DFT-PBEsol gives RbKPtC2 (space group P3m1) a calculated bandgap energy of 0.97 eV.